First-principles data

| crystal | symmetry | functional | incompressibility [GPa] |
|---|---|---|---|
| Ba$_{3}$SrAu$_{2}$O$_{4}$Cl$_{2}$ | Cm | PBEsol | 48 |